First-principles data

| Compound | System | Theory | Sb-Sb distance at the transition state (a bond that the reaction forms) [Å] | Si-O distance at the transition state (a bond that the reaction forms) [Å] | Sb-Si distance at the transition state (a bond that the reaction breaks) [Å] | Sb-O distance at the transition state (a bond that the reaction breaks) [Å] | Lower bound on the transition state's imaginary frequency [cm-1] |
|---|---|---|---|---|---|---|---|
| hydroxylated α-cristobalite SiO2(101) with 4.9 single silanols per nm² | reaction O-Sb(OEt)2* + Sb(SiMe3)3 → O-Sb(OEt)(Sb(SiMe3)2)* + SiMe3(OEt) (ligand swap with a co-reactant; following O-H* + Sb(OEt)3 → O-Sb(OEt)2* + EtOH; the grafted Sb is bonded to one O of the surface), 1.63 nm² slab cell | r²SCAN+rVV10 | 3.07 | 1.88 | 3.13 | 2.12 | 73 |